Relaxed structures from a DFT study of interstitial H near the interface of SiO2 on relaxed Si0.25Ge0.75(001)

They can include metastable forms and reference structures, such as a clean host or a free molecule. Learned potentials proposed many of the starting structures, and made any amorphous part.

A periodic cell (Ge70H5O72Si66, net moment 1 μB), relaxed in r2SCAN:
213
Lattice="11.2212 0 0 0 11.2212 0 0.0683 0.5976 30.4881" pbc="T T T"
O 10.573 5.577 0.121
O 5.437 9.303 0.369
O 3.601 11.141 0.375
O 0.063 0.234 0.461
Ge 6.71 1.173 0.474
Ge 1.691 7.409 0.492
Si 4.802 4.811 0.724
Si 6.657 6.411 0.732
Si 0.885 1.589 0.776
Si 9.6 4.535 0.901
Si 10.129 10.349 0.871
H 2.093 1.205 1.614
Si 5.847 8.415 1.698
Ge 5.691 2.916 1.922
Ge 2.92 5.807 1.883
Ge 8.36 0.182 2.027
Ge 0.109 8.596 1.982
Si 3.279 11.089 2.03
Ge 10.987 3.078 2.133
Ge 8.281 5.778 2.337
Ge 1.468 4.395 3.332
Ge 4.293 7.285 3.285
Ge 7.048 9.821 3.321
Ge 4.257 1.575 3.385
Ge 9.866 7.252 3.45
Ge 1.55 9.993 3.357
Ge 9.692 1.59 3.536
Ge 7.01 4.188 3.594
Si 2.842 2.986 4.75
Ge 5.654 11.307 4.749
Ge 0.014 0.133 4.762
Ge 5.561 5.743 4.786
Ge 0.044 5.766 4.794
Si 2.913 8.612 4.771
Si 8.48 8.61 4.829
Si 8.436 2.946 5.005
Ge 1.442 1.584 6.132
Ge 1.478 7.212 6.147
Ge 7.062 7.16 6.142
Ge 7.029 1.492 6.242
Si 4.173 4.358 6.177
Si 9.869 4.373 6.218
Si 4.246 9.967 6.167
Si 9.844 9.978 6.193
Ge 2.853 0.151 7.549
Ge 0.04 2.972 7.577
Ge 5.59 2.963 7.567
Ge 2.825 5.763 7.58
Ge 8.461 5.764 7.583
Ge 0.027 8.59 7.57
Ge 5.639 8.583 7.551
Ge 8.479 11.341 7.623
Ge 4.204 1.576 9.019
Ge 9.86 1.573 9.017
Ge 7.053 4.335 8.993
Ge 1.439 4.353 9.017
Ge 4.228 7.19 8.988
Ge 9.829 7.195 9.014
Ge 7.05 9.947 9.015
Ge 1.458 9.969 9.005
Si 2.845 2.991 10.409
Si 8.473 2.969 10.39
Ge 11.213 5.736 10.409
Ge 5.614 5.75 10.388
Si 2.859 8.582 10.398
Si 8.434 8.585 10.405
Ge 0.037 11.37 10.431
Ge 5.634 11.374 10.413
Si 9.809 9.959 11.749
Ge 1.468 1.609 11.811
Ge 7.083 1.597 11.792
Si 9.819 4.328 11.787
Si 4.214 4.364 11.774
Ge 1.45 7.154 11.76
Ge 7.03 7.18 11.779
Si 4.236 9.961 11.767
Ge 11.181 8.54 13.093
Ge 11.241 3.007 13.223
Ge 5.658 3.052 13.165
Ge 2.825 5.714 13.206
Ge 8.422 5.723 13.152
Ge 5.587 8.571 13.194
Ge 2.908 11.385 13.163
Ge 8.484 11.366 13.187
Ge 1.388 9.957 14.422
Ge 4.342 1.607 14.585
Ge 9.839 1.602 14.638
Ge 9.834 7.088 14.559
Ge 4.136 7.187 14.635
Ge 7.085 9.921 14.582
Ge 1.447 4.343 14.731
Ge 6.996 4.462 14.687
Si 8.508 8.529 15.934
Si 2.662 8.596 15.918
Si 2.884 2.874 16.048
Si 8.426 3.023 15.988
Ge 0.079 11.347 15.955
Ge 5.757 11.366 16.003
Ge 11.242 5.819 16.139
Ge 5.56 5.922 16.142
Ge 3.768 10.37 17.032
Si 2.038 0.86 17.122
Si 10.309 9.513 17.115
Si 7.213 1.554 17.339
Si 0.836 7.838 17.257
Si 4.263 4.303 17.386
Si 7.053 7.394 17.425
Ge 9.901 4.211 17.489
H 10.918 3.168 17.977
O 8.422 0.906 18.28
O 7.731 6.281 18.391
Si 5.55 2.674 18.543
O 3.293 5.087 18.504
O 6.482 8.557 18.455
H 3.963 10.017 18.502
O 9.891 9.941 18.656
O 1.858 0.806 18.783
O 1.034 7.716 18.907
O 4.364 1.618 18.978
Si 8.883 5.516 19.223
Si 9.005 11.088 19.376
Si 2.924 1.594 19.716
O 0.886 5.232 19.662
O 2.267 3.049 19.847
Si 2.375 4.631 19.762
O 9.944 6.632 19.761
O 6.237 3.176 19.924
Si 6.647 9.168 19.949
Si 0.324 6.721 19.969
O 7.7 10.386 20.04
O 9.96 0.627 20.465
O 8.162 4.847 20.521
O 5.204 9.703 20.493
Si 6.716 4.279 20.984
O 5.58 5.431 21.026
O 7.139 8.011 20.993
O 3.183 1.001 21.18
O 2.981 5.123 21.167
O 3.96 7.516 21.251
O 0.658 7.18 21.477
Si 4.222 5.984 21.693
Si 4.41 8.995 21.725
Si 10.548 11.477 21.939
O 3.117 9.83 22.194
O 10.033 9.965 22.166
O 0.938 11.455 22.176
O 6.864 3.523 22.39
Si 2.546 11.346 22.366
Si 6.924 7.989 22.602
O 5.524 8.778 22.913
O 9.906 1.257 23.028
O 6.885 6.472 23.146
Si 0.496 6.919 23.059
O 4.229 5.845 23.305
O 11.005 5.501 23.364
O 8.135 8.671 23.377
Si 9.651 9.153 23.496
O 10.75 8.016 23.724
O 3.081 0.655 23.799
O 1.926 6.998 23.791
Si 6.566 3.064 23.903
O 5.179 2.254 24.021
O 7.712 2.018 24.35
Si 9.324 1.969 24.355
O 9.853 3.472 24.375
Si 3.206 6.305 24.474
Si 10.129 5.019 24.635
Si 7.161 5.929 24.653
Si 4.085 1.39 24.839
O 6.557 4.426 24.802
O 8.762 5.858 24.828
O 9.643 10.085 24.78
O 2.799 4.997 25.316
O 3.915 7.385 25.439
O 9.805 1.231 25.716
O 3.201 2.427 25.699
O 6.512 6.993 25.7
O 4.796 11.581 25.884
O 10.972 5.202 25.996
Si 10.221 10.918 25.995
O 0.617 10.783 26.085
Si 3.22 3.877 26.389
Si 5.177 7.597 26.43
O 5.22 9.166 26.84
O 4.647 4.203 27.066
Si 4.531 10.605 27.163
O 2.922 10.484 27.327
O 9.596 10.308 27.36
Si 1.431 11.045 27.467
O 2.17 3.862 27.594
Si 10.715 5.121 27.581
O 1.289 1.397 27.778
O 4.991 6.727 27.784
O 9.215 5.63 27.939
O 10.914 3.586 28.115
Si 5.227 5.177 28.212
Si 1.146 2.889 28.342
O 6.793 4.786 28.325
O 0.573 6.114 28.282
O 0.672 10.231 28.645
O 5.078 11.205 28.583
Si 10.329 9.776 28.7
O 10.345 8.181 28.902
Si 8.057 5.469 29.055
Si 0.182 7.095 29.517
H 7.49 2.344 29.742
O 4.515 4.972 29.651
O 7.517 6.861 29.737
O 1.518 2.863 29.912
O 9.553 10.451 29.94
O 8.658 4.511 30.238
Si 5.14 11.353 30.217
H 2.753 9.041 30.455

A periodic cell (Ge70H5O72Si66, charge -1), relaxed in r2SCAN:
213
Lattice="11.2212 0 0 0 11.2212 0 0.0683 0.5976 30.4881" pbc="T T T"
O 10.203 5.918 0.021
H 1.344 4.268 0.369
O 5.458 9.236 0.423
O 11.022 0.309 0.48
Ge 6.668 1.141 0.539
Ge 1.634 7.416 0.529
O 3.603 10.99 0.547
Si 1.018 1.361 0.69
Si 4.793 4.847 0.749
Si 9.657 4.594 0.835
Si 6.714 6.352 0.775
Si 10.001 10.326 0.913
Ge 0.422 3.482 1.4
Si 5.939 8.369 1.743
Si 2.733 0.292 1.867
Ge 5.631 2.918 1.93
Ge 2.956 5.893 1.945
Ge 0.065 8.617 2.018
Ge 8.344 0.245 2.127
Ge 8.313 5.656 2.389
Ge 4.14 1.577 3.339
Ge 9.906 1.817 3.298
Ge 1.508 4.44 3.345
Ge 4.342 7.323 3.32
Ge 7.056 9.837 3.342
Ge 1.534 10 3.384
Ge 9.834 7.228 3.457
Ge 6.979 4.123 3.632
Ge 11.177 0.185 4.695
Ge 5.568 11.286 4.707
Si 2.808 2.983 4.769
Ge 5.562 5.733 4.803
Ge 11.224 5.73 4.794
Si 2.907 8.614 4.782
Si 8.463 8.601 4.844
Si 8.484 2.847 4.928
Ge 1.402 1.561 6.125
Ge 1.462 7.182 6.127
Ge 7.008 1.473 6.176
Si 4.162 4.345 6.181
Si 9.817 4.332 6.201
Ge 7.053 7.151 6.161
Si 4.212 9.967 6.188
Si 9.86 9.982 6.158
Ge 5.588 2.938 7.544
Ge 0.018 8.576 7.547
Ge 2.822 0.152 7.557
Ge 11.233 2.961 7.568
Ge 2.807 5.747 7.577
Ge 8.451 5.741 7.584
Ge 5.621 8.577 7.555
Ge 8.451 11.319 7.579
Ge 4.194 1.57 9.013
Ge 9.825 1.553 8.994
Ge 1.418 4.335 9.011
Ge 7.036 4.314 8.988
Ge 4.21 7.177 8.985
Ge 9.824 7.181 9.004
Ge 7.046 9.934 9.008
Ge 1.439 9.95 9.001
Si 2.831 2.979 10.407
Si 8.458 2.952 10.386
Ge 5.598 5.732 10.383
Ge 11.201 5.722 10.408
Si 2.843 8.569 10.397
Si 8.426 8.568 10.401
Ge 5.625 11.362 10.405
Ge 11.229 11.353 10.416
Si 9.794 9.944 11.75
Ge 1.45 1.591 11.799
Ge 7.07 1.584 11.793
Si 9.807 4.31 11.785
Si 4.199 4.352 11.776
Ge 1.438 7.139 11.762
Ge 7.019 7.161 11.773
Si 4.226 9.948 11.761
Ge 11.172 8.528 13.095
Ge 5.644 3.038 13.168
Ge 11.231 2.989 13.223
Ge 2.813 5.702 13.211
Ge 8.41 5.704 13.152
Ge 5.577 8.556 13.191
Ge 2.894 11.372 13.157
Ge 8.472 11.353 13.19
Ge 1.381 9.944 14.426
Ge 4.326 1.594 14.588
Ge 9.831 1.586 14.645
Ge 9.825 7.071 14.555
Ge 4.127 7.175 14.638
Ge 7.072 9.908 14.582
Ge 1.438 4.325 14.734
Ge 6.984 4.444 14.694
Si 8.501 8.515 15.928
Si 2.655 8.583 15.925
Si 8.418 3.006 15.998
Ge 0.075 11.334 15.965
Ge 5.745 11.353 16.007
Si 2.874 2.862 16.063
Ge 11.234 5.805 16.14
Ge 5.549 5.911 16.15
Ge 3.758 10.358 17.044
Si 2.031 0.849 17.143
Si 10.305 9.491 17.108
Si 7.205 1.535 17.348
Si 0.83 7.82 17.264
Si 4.253 4.295 17.403
Si 7.051 7.384 17.423
Ge 9.894 4.202 17.496
H 10.912 3.163 17.993
O 8.406 0.876 18.294
O 7.731 6.276 18.394
O 3.286 5.07 18.535
O 6.488 8.552 18.455
H 3.958 10.003 18.515
Si 5.55 2.669 18.554
O 9.885 9.909 18.653
O 1.857 0.8 18.808
O 1.028 7.706 18.917
O 4.358 1.621 18.994
Si 8.882 5.512 19.228
Si 9.013 11.06 19.379
Si 2.924 1.59 19.739
O 0.885 5.235 19.712
Si 2.371 4.624 19.798
O 9.939 6.628 19.775
O 2.256 3.04 19.885
O 6.242 3.165 19.937
Si 0.317 6.728 19.995
Si 6.659 9.141 19.956
O 7.723 10.351 20.068
O 9.995 0.603 20.441
O 8.159 4.845 20.526
O 5.222 9.683 20.507
Si 6.724 4.263 21.001
O 7.133 7.96 20.981
O 5.576 5.403 21.061
O 3.204 0.996 21.2
O 2.98 5.113 21.202
O 3.971 7.501 21.276
O 0.634 7.219 21.499
Si 4.225 5.969 21.73
Si 4.435 8.978 21.747
Si 10.582 11.482 21.924
O 3.158 9.829 22.228
O 10.023 9.996 22.192
O 0.97 11.426 22.178
O 6.901 3.501 22.401
Si 2.578 11.342 22.393
Si 6.944 7.933 22.593
O 5.56 8.745 22.921
O 9.96 1.309 22.974
Si 0.525 6.998 23.095
O 6.901 6.425 23.159
O 4.23 5.841 23.342
O 8.18 8.59 23.338
O 11.055 5.583 23.441
Si 9.644 9.178 23.518
O 3.106 0.661 23.827
O 1.978 7.095 23.774
O 10.809 8.113 23.778
Si 6.625 3.04 23.918
O 5.268 2.18 24.02
Si 9.408 2 24.324
O 9.91 3.51 24.327
O 7.796 2.022 24.362
Si 3.22 6.372 24.498
Si 10.172 5.041 24.683
Si 7.189 5.913 24.678
O 6.598 4.402 24.819
O 9.492 10.114 24.796
Si 4.112 1.422 24.858
O 8.791 5.863 24.863
O 2.746 5.117 25.377
O 3.961 7.448 25.439
O 3.26 2.568 25.588
O 9.946 1.253 25.653
O 6.537 6.998 25.703
O 0.561 10.558 26.034
Si 10.195 10.911 25.977
O 4.752 11.652 25.982
O 10.996 5.147 26.059
Si 3.22 3.955 26.388
Si 5.219 7.638 26.441
O 5.262 9.213 26.838
O 4.643 4.295 27.06
Si 4.501 10.607 27.216
O 1.302 1.413 27.31
O 2.89 10.407 27.291
Si 1.412 11.026 27.347
O 9.547 10.457 27.386
O 2.189 3.836 27.6
Si 10.731 5.036 27.648
O 5.031 6.785 27.802
O 9.213 5.541 27.937
Si 1.191 2.742 28.22
O 10.963 3.496 28.162
Si 5.232 5.23 28.237
O 6.782 4.778 28.342
O 0.551 6.026 28.395
O 10.527 8.278 28.626
Si 10.338 9.873 28.679
O 0.631 10.491 28.662
O 4.979 11.158 28.676
Si 8.062 5.437 29.074
Si 0.131 7.157 29.488
O 1.668 2.295 29.682
O 4.5 5.042 29.663
O 7.505 6.831 29.742
H 7.406 2.299 29.775
O 9.508 10.314 29.98
O 8.674 4.483 30.249
Si 5.109 11.293 30.323
H 2.65 9.081 30.463

A periodic cell (Ge70H5O72Si66, charge -1), relaxed in r2SCAN:
213
Lattice="11.2212 0 0 0 11.2212 0 0.0683 0.5976 30.4881" pbc="T T T"
O 11.181 0.276 0.343
Ge 1.682 7.42 0.443
Ge 6.696 1.163 0.518
O 5.394 9.281 0.457
O 3.599 11.117 0.462
Si 4.873 4.81 0.701
Si 6.737 6.383 0.706
Si 0.997 1.453 0.826
Si 9.647 4.462 0.824
Si 10.108 10.355 0.84
Si 5.912 8.358 1.719
Si 2.798 0.381 1.848
Ge 2.987 5.828 1.797
Ge 5.693 2.924 1.943
Ge 8.364 0.171 2.043
Ge 0.122 8.62 1.963
Ge 11.005 2.979 2.062
H 0.263 5.765 2.159
Ge 8.382 5.754 2.292
Ge 1.172 4.703 3.035
Ge 4.327 7.25 3.279
Ge 7.049 9.818 3.331
Ge 1.597 10.021 3.317
Ge 4.167 1.646 3.371
Ge 9.878 7.28 3.447
Ge 9.721 1.576 3.535
Ge 7.056 4.209 3.566
Ge 5.587 0.092 4.68
Si 2.756 3.115 4.661
Si 2.929 8.605 4.74
Ge 0.069 0.14 4.768
Ge 5.584 5.726 4.793
Si 8.475 8.622 4.828
Ge 11.212 5.795 4.857
Si 8.45 2.943 4.99
Ge 1.5 1.63 6.103
Si 4.171 4.314 6.142
Ge 1.494 7.211 6.145
Ge 7.073 7.158 6.145
Ge 7.006 1.486 6.186
Si 4.241 9.964 6.154
Si 9.871 9.978 6.174
Si 9.858 4.362 6.251
Ge 2.848 0.15 7.537
Ge 5.602 2.964 7.55
Ge 5.642 8.582 7.54
Ge 0.057 2.956 7.572
Ge 2.857 5.749 7.555
Ge 8.454 5.754 7.603
Ge 0.045 8.592 7.566
Ge 8.479 11.345 7.58
Ge 4.216 1.57 9
Ge 9.859 1.567 9
Ge 7.055 4.319 9.006
Ge 1.455 4.354 9
Ge 4.234 7.183 8.98
Ge 9.843 7.191 9.007
Ge 7.064 9.947 8.994
Ge 1.47 9.967 9.008
Si 2.858 2.987 10.397
Si 8.489 2.963 10.392
Ge 5.617 5.742 10.388
Ge 11.228 5.731 10.403
Si 2.866 8.572 10.396
Si 8.445 8.584 10.395
Ge 0.036 11.363 10.422
Ge 5.646 11.37 10.4
Si 9.817 9.952 11.748
Ge 1.475 1.605 11.798
Ge 7.094 1.589 11.79
Si 9.836 4.321 11.786
Si 4.219 4.357 11.775
Ge 1.461 7.145 11.764
Ge 7.04 7.174 11.77
Si 4.249 9.954 11.756
Ge 8.433 5.716 13.146
Ge 11.19 8.533 13.094
Ge 0.034 2.999 13.224
Ge 5.666 3.044 13.164
Ge 2.832 5.704 13.213
Ge 5.598 8.564 13.19
Ge 2.916 11.378 13.152
Ge 8.492 11.357 13.19
Ge 1.399 9.952 14.421
Ge 4.348 1.599 14.582
Ge 9.851 1.594 14.64
Ge 9.843 7.078 14.559
Ge 4.148 7.18 14.636
Ge 7.093 9.91 14.584
Ge 1.457 4.331 14.737
Ge 7.007 4.454 14.685
Si 8.515 8.516 15.938
Si 2.672 8.588 15.919
Si 8.435 3.014 15.991
Ge 0.092 11.34 15.961
Ge 5.764 11.357 16.003
Si 2.893 2.862 16.055
Ge 11.25 5.809 16.143
Ge 5.572 5.915 16.147
Ge 3.778 10.361 17.039
Si 2.05 0.851 17.137
Si 10.319 9.5 17.11
Si 7.222 1.543 17.34
Si 0.846 7.827 17.258
Si 4.274 4.293 17.389
Si 7.065 7.381 17.437
Ge 9.906 4.203 17.497
H 10.923 3.162 17.991
O 8.431 0.894 18.285
O 7.737 6.27 18.411
Si 5.563 2.668 18.546
O 3.307 5.076 18.515
O 6.498 8.544 18.472
H 3.975 10.005 18.509
O 9.896 9.921 18.654
O 1.875 0.8 18.801
O 1.041 7.709 18.912
O 4.381 1.614 19.002
Si 8.892 5.503 19.238
Si 9.02 11.074 19.374
Si 2.939 1.589 19.734
O 0.901 5.227 19.677
Si 2.391 4.626 19.774
O 9.954 6.62 19.775
O 2.281 3.043 19.867
O 6.256 3.182 19.921
Si 0.334 6.717 19.978
Si 6.665 9.158 19.964
O 7.718 10.378 20.051
O 9.99 0.607 20.455
O 8.174 4.84 20.545
O 5.223 9.693 20.511
Si 6.724 4.272 20.997
O 5.592 5.429 21.042
O 7.16 8.007 21.014
O 3.194 1 21.202
O 2.995 5.122 21.178
O 3.978 7.511 21.282
O 0.668 7.184 21.484
Si 4.236 5.976 21.717
Si 4.431 8.991 21.748
Si 10.566 11.459 21.934
O 3.138 9.828 22.214
O 10.051 9.946 22.159
O 0.954 11.443 22.193
O 6.845 3.503 22.399
Si 2.564 11.342 22.39
Si 6.948 7.985 22.623
O 5.548 8.778 22.933
O 9.903 1.239 23.007
Si 0.512 6.921 23.067
O 6.906 6.469 23.165
O 4.238 5.824 23.327
O 11.018 5.506 23.367
O 8.158 8.67 23.397
Si 9.674 9.156 23.506
O 10.774 8.021 23.74
O 3.099 0.645 23.825
O 1.945 6.998 23.791
Si 6.57 3.054 23.919
O 5.176 2.26 24.068
O 7.7 1.977 24.337
Si 9.314 1.963 24.323
O 9.785 3.484 24.271
Si 3.216 6.306 24.493
Si 10.13 4.999 24.623
Si 7.188 5.931 24.676
O 6.605 4.419 24.812
O 8.792 5.88 24.848
O 9.675 10.115 24.769
Si 4.08 1.395 24.883
O 2.789 5.017 25.35
O 3.933 7.401 25.432
O 9.827 1.265 25.691
O 3.172 2.444 25.7
O 6.524 6.999 25.709
O 10.99 5.066 25.976
Si 10.235 10.95 25.995
O 4.779 11.605 25.954
O 0.627 10.815 26.097
Si 3.221 3.885 26.412
Si 5.185 7.606 26.44
O 5.223 9.174 26.857
O 4.674 4.202 27.034
Si 4.52 10.602 27.222
O 9.586 10.347 27.348
O 2.911 10.461 27.354
Si 1.43 11.058 27.493
Si 10.761 5.096 27.572
O 2.22 3.865 27.652
O 1.332 1.41 27.798
O 4.983 6.722 27.778
O 9.25 5.591 27.895
O 10.979 3.599 28.194
O 6.83 4.808 28.243
Si 5.259 5.17 28.188
O 0.615 6.167 28.156
Si 1.205 2.887 28.42
Si 10.303 9.776 28.688
O 0.641 10.254 28.652
O 5.047 11.169 28.66
O 10.346 8.177 28.826
Si 8.089 5.458 29.016
Si 0.188 7.087 29.439
O 4.583 4.938 29.633
O 7.562 6.862 29.687
H 7.445 2.3 29.752
O 9.503 10.393 29.939
O 1.608 2.818 29.971
O 8.609 4.477 30.212
H 2.664 9.084 30.318
Si 5.121 11.333 30.307
O 10.6 6.059 30.381

A periodic cell (Ge70H5O72Si66, charge -1), relaxed in r2SCAN:
213
Lattice="11.2212 0 0 0 11.2212 0 0.0683 0.5976 30.4881" pbc="T T T"
O 11.129 0.395 0.35
O 5.597 9.244 0.402
O 3.733 10.99 0.437
Ge 6.76 1.173 0.499
Ge 1.719 7.422 0.484
Si 9.57 4.326 0.639
Si 4.907 4.836 0.714
Si 6.795 6.392 0.729
Si 1.049 1.481 0.819
Si 10.121 10.421 0.845
H 10.15 3.016 0.944
Si 2.835 0.341 1.724
Si 6.005 8.376 1.748
Ge 3.022 5.87 1.847
Ge 5.717 2.92 1.926
Ge 0.162 8.677 1.954
Ge 8.402 0.221 2.07
Ge 8.477 5.631 2.238
Ge 0.653 2.418 2.862
Ge 4.176 1.599 3.297
Ge 4.366 7.321 3.291
Ge 1.61 10.09 3.321
Ge 1.614 4.536 3.373
Ge 9.917 7.254 3.37
Ge 7.113 9.85 3.356
Ge 9.754 1.585 3.587
Ge 7.071 4.199 3.558
Ge 5.62 0.115 4.687
Si 2.943 8.658 4.74
Si 2.89 3.026 4.755
Ge 5.618 5.75 4.773
Ge 0.085 5.821 4.78
Si 8.53 8.578 4.814
Ge 0.04 11.298 4.823
Si 8.473 2.96 5.003
Ge 1.496 1.583 6.112
Ge 1.529 7.237 6.142
Ge 7.109 7.152 6.137
Ge 7.042 1.495 6.207
Si 4.262 4.337 6.195
Si 9.923 4.386 6.2
Si 9.889 9.905 6.232
Si 4.273 9.987 6.162
Ge 5.674 8.587 7.531
Ge 2.885 0.158 7.564
Ge 0.084 2.967 7.557
Ge 5.658 2.96 7.595
Ge 2.885 5.761 7.555
Ge 8.511 5.757 7.581
Ge 0.076 8.559 7.614
Ge 8.493 11.318 7.588
Ge 4.247 1.573 9.027
Ge 9.881 1.565 8.983
Ge 7.114 4.328 9.008
Ge 1.482 4.353 8.996
Ge 4.261 7.194 8.976
Ge 9.869 7.17 9.036
Ge 7.076 9.946 9.008
Ge 1.499 9.966 9.02
Si 2.876 2.989 10.403
Si 8.518 2.952 10.398
Ge 0.03 5.709 10.417
Ge 5.646 5.746 10.378
Si 2.891 8.571 10.405
Si 8.463 8.58 10.399
Ge 0.056 11.368 10.419
Ge 5.664 11.365 10.419
Si 9.834 9.955 11.744
Ge 1.489 1.607 11.802
Ge 7.115 1.586 11.796
Si 9.857 4.308 11.798
Si 4.24 4.361 11.768
Ge 1.477 7.141 11.763
Ge 7.055 7.176 11.775
Si 4.264 9.951 11.77
Ge 8.448 5.714 13.145
Ge 11.2 8.53 13.089
Ge 0.046 2.991 13.234
Ge 5.678 3.042 13.158
Ge 2.844 5.699 13.207
Ge 5.61 8.561 13.199
Ge 2.924 11.375 13.154
Ge 8.508 11.351 13.193
Ge 1.402 9.951 14.419
Ge 4.356 1.597 14.576
Ge 9.856 1.589 14.644
Ge 9.847 7.084 14.561
Ge 4.149 7.176 14.632
Ge 7.104 9.909 14.59
Ge 1.465 4.33 14.738
Ge 7.013 4.454 14.675
Si 2.673 8.585 15.914
Si 2.897 2.852 16.047
Si 8.43 3.01 15.983
Si 8.517 8.514 15.952
Ge 0.092 11.334 15.962
Ge 5.768 11.356 16.001
Ge 11.251 5.808 16.141
Ge 5.572 5.907 16.133
Ge 3.781 10.357 17.03
Si 2.051 0.842 17.129
Si 10.315 9.509 17.127
Si 7.214 1.55 17.341
Si 0.842 7.834 17.25
Si 4.272 4.287 17.371
Si 7.046 7.377 17.434
Ge 9.894 4.199 17.487
H 10.904 3.155 17.988
O 8.425 0.913 18.293
O 7.697 6.252 18.407
Si 5.548 2.666 18.55
O 3.288 5.092 18.465
O 6.473 8.535 18.472
H 3.975 10.002 18.5
O 9.897 9.949 18.67
O 1.872 0.783 18.794
O 1.035 7.71 18.904
O 4.378 1.602 19.017
Si 8.863 5.494 19.224
Si 8.997 11.088 19.386
O 0.869 5.211 19.605
Si 2.924 1.59 19.724
Si 2.365 4.631 19.714
O 9.927 6.622 19.731
O 2.269 3.049 19.808
O 6.238 3.187 19.924
Si 0.308 6.697 19.933
Si 6.629 9.168 19.957
O 7.684 10.386 20.033
O 9.928 0.623 20.5
O 8.152 4.849 20.546
O 5.183 9.708 20.491
Si 6.696 4.289 20.992
O 5.562 5.445 21.023
O 7.12 8.037 21.029
O 2.959 5.136 21.118
O 3.138 1.033 21.211
O 3.938 7.526 21.258
O 0.636 7.117 21.45
Si 4.193 5.986 21.677
Si 4.374 9.011 21.723
Si 10.505 11.465 21.977
O 3.071 9.843 22.172
O 10.022 9.938 22.178
O 0.895 11.475 22.214
O 6.807 3.532 22.403
Si 2.506 11.357 22.385
Si 6.883 8.033 22.635
O 5.476 8.816 22.923
Si 0.412 6.817 23.014
O 9.827 1.215 23.076
O 6.84 6.513 23.168
O 10.901 5.399 23.287
O 4.165 5.813 23.283
O 8.07 8.749 23.424
Si 9.625 9.117 23.5
O 10.629 7.889 23.655
O 3.049 0.631 23.826
O 1.822 6.902 23.777
Si 6.488 3.08 23.916
O 5.1 2.273 24.043
Si 9.24 1.926 24.406
O 7.631 2.034 24.367
O 9.819 3.411 24.471
Si 3.14 6.279 24.451
Si 10.067 4.979 24.616
Si 7.09 5.94 24.67
O 6.459 4.448 24.801
O 8.692 5.807 24.821
O 9.771 10.001 24.803
Si 4.025 1.394 24.876
O 2.789 4.995 25.347
O 3.839 7.435 25.332
O 3.106 2.415 25.721
O 6.428 7.014 25.703
O 9.655 1.141 25.759
O 10.973 5.26 25.916
O 4.759 11.616 25.932
Si 10.207 10.871 26.049
O 0.603 10.89 26.176
Si 3.163 3.861 26.425
Si 5.059 7.622 26.381
O 5.107 9.18 26.816
O 4.606 4.142 27.085
Si 4.502 10.639 27.219
O 9.591 10.185 27.378
O 2.896 10.619 27.447
Si 10.72 5.246 27.508
O 2.125 3.881 27.635
Si 1.383 11.128 27.583
O 4.767 6.728 27.697
O 9.233 5.829 27.816
O 1.184 1.461 27.947
O 6.785 5.03 28.033
O 10.861 3.724 28.095
Si 5.187 5.221 28.137
O 0.602 6.245 28.162
Si 1.057 2.99 28.437
O 5.159 11.148 28.621
O 0.634 10.224 28.7
Si 10.298 9.735 28.768
Si 8.01 5.662 28.862
O 10.329 8.156 29.07
Si 0.222 7.045 29.536
O 4.647 4.983 29.635
O 7.483 7.006 29.639
H 7.544 2.329 29.761
O 1.383 3.05 30.008
O 8.488 4.613 29.994
O 9.491 10.464 29.953
H 2.728 9.038 30.327
Si 5.256 11.289 30.267
O 10.756 5.92 30.483
